Calculated properties

Be2Mg2Se3S (Cm) by AK13 -> electron effective mass 0.61 m₀
In₂H₂O₂SeS (Pm, #6) by r2SCAN meta-GGA -> electron effective mass 0.23 m₀
Na₂Mg₂Si₂O₇ (P3̄1m, #162) by r2SCAN meta-GGA -> electron effective mass 0.44 m₀
Lu₂Zr₂S₇ (Fd3̄m, #227) by r2SCAN meta-GGA -> electron effective mass 0.36 m₀
KH₂I (Pmmn, #59) by DFT (PBEsol) -> electron effective mass 0.49 m₀
Pb₂ZnO₃ (Immm, #71) by BEEF-vdW -> electron effective mass 0.25 m₀
Na₃TaS₄ (I4̄2m, #121) by r²SCAN+D3(BJ)-ATM -> electron effective mass 1.12 m₀
MgSb₂ (I4₁22, #98) by r2SCAN meta-GGA -> electron effective mass 0.22 m₀
Rb₃AgI₂ (Immm, #71) by HSE03 (remark: doubtful) -> electron effective mass 0.66 m₀
In2Ga3P4Sb (R3m) by HSE06 hybrid DFT -> electron effective mass 0.09 m₀
ZrCoAs (F-43m) by WC -> electron effective mass 2.41 m₀
CsLiSe (P6̄m2, #187) by DFT-LDA -> electron effective mass 0.28 m₀
RbInPH (P63mc) by mBEEF -> electron effective mass 0.15 m₀
PdGa₂F₆ (Fm3̄m, #225) by DFT-LDA -> electron effective mass 1.09 m₀
InGaAl2Sb4 (P-4m2) by PBEsol+D3 (remark: doubtful) -> electron effective mass 0.11 m₀
MgHgZn2Se4 (I-42m) by HSE06 hybrid DFT -> electron effective mass 0.14 m₀
Rb₃CdH₅ (I4/mcm, #140) by mBEEF -> electron effective mass 0.62 m₀
NaAgHgGeSSe₃ (P1, #1) by TM -> electron effective mass 0.13 m₀
TlInH₂S₂ (P1̄, #2) by SOGGA -> electron effective mass 0.27 m₀
MgPbP2 (I-42d) by GAM -> electron effective mass 0.10 m₀
KNa₂P (Pmmn, #59) by r2SCAN meta-GGA -> electron effective mass 0.15 m₀
Al₃P₂N (I4̄m2, #119) by WC -> electron effective mass 0.23 m₀
Pb₂GaNbO₆ (I4/m, #87) by DFT (PBEsol) -> electron effective mass 0.27 m₀
MgThI₂Br₄ (C2/m, #12) by DFT-LDA -> electron effective mass 1.11 m₀
ScHfNbO6 (P-31c) by DFT (PBEsol) (remark: doubtful) -> electron effective mass 1.48 m₀
CdHg₂ZnTe₄ (Pm, #6) by HISS -> electron effective mass 0.08 m₀
ScIn₂AlN₄ (R3̄m, #166) by r2SCAN meta-GGA -> electron effective mass 0.56 m₀
Li₂CaSnTe₂Se₂ (Fmm2, #42) by PBEsol+SOC (remark: doubtful) -> electron effective mass 0.45 m₀
Mg2CdZn2Te5 (R3m) by HSE06 hybrid DFT -> electron effective mass 0.14 m₀
AuGeAs (R3m) by DFT (PBEsol) (remark: doubtful: the gap is so narrow that the bands may be inverted) -> electron effective mass 0.16 m₀
CdHg₂Zn₃S₆ (P3m1, #156) by vdW-DF-cx -> electron effective mass 0.09 m₀
BiScSb₂S₆ (R3m, #160) by r²SCAN+D3(BJ) -> electron effective mass 0.27 m₀